First-principles data

SnHfO4 (Cmmm, no. 65) by PBEsol (remark: without LO-TO splitting) -> highest optical phonon frequency at Γ 762 cm^-1
BAlSb2 (P-4m2), +2.4% uniaxial strain along [110] by MACE-MPA-0 (machine-learned potential) (remark: without LO-TO splitting) -> highest optical phonon frequency at Γ 403 cm^-1